First-principles data

Formula; Space group; Case; Functional; Remark; Result
CaBeAsH; P3m1; -; MACE-MPA-0 (machine-learned potential); -; ΔHf -0.77 eV atom⁻¹
In3BN2P2; P-4m2; -0.75% biaxial strain in the (001) plane; HSE06 hybrid DFT; -; "DOS near EF (about ±0.2 eV) 0.061 states/eV per atom; elastic strain energy 1.062 meV per atom; mean biaxial stress (tension positive) -1.348 GPa"
BaNbSbO6; Cm; -; mBEEF; doubtful; CBM effective mass 4.45 mₑ
Li2YAlO4; I-42m; cell parameters taken from Li2LaAlO4; DFT-LDA; -; calculated minimum direct band gap 4.757 eV
Cd3Mg2STe4; R3m; -; DFT (PBEsol); -; "elastic stiffness constant C13 29.06 GPa; elastic stiffness constant C33 68.01 GPa; elastic stiffness constant C44 11.45 GPa; Poisson's ratio (Hill) 0.355; longitudinal sound velocity vl (polycrystalline) 3.487 km/s; polycrystalline shear wave velocity 1.654 km/s"
BaCu2Si; R-3m; -; SCAN+rVV10; -; average volume per atom 20.7 Å3/atom
CsNaSe; P-6m2; -; DFT (PBEsol); -; static dielectric constant 10.7
Sc2AuCuGe2; P3m1; -; vdW-DF3-opt2; -; DOS near EF (about ±0.2 eV) 0.245 states/eV per atom
CsLaTl2I6; R3; -; HSE06 hybrid DFT; -; lowest zone-center optical phonon frequency (negative if imaginary) 20.71 cm⁻¹
Cs2CaCl4; I4/mmm; -; DFT (PBEsol); -; "lowest zone-center optical phonon frequency (negative if imaginary) 35.08 cm⁻¹; mean electronic dielectric constant ε∞ 2.658; n∞ (orientational average) 1.630; birefringence Δn (ne − no) 0.003"
Ti4ZnCoN2; Amm2; (010) biaxial strain, ε = +2.4%; HSE06 hybrid DFT; -; calculated band gap 0.00 eV
InAl5As3P3; P3m1; -; r2SCAN meta-GGA; doubtful; c-axis lattice thermal conductivity at 300 K 9.582 W/m·K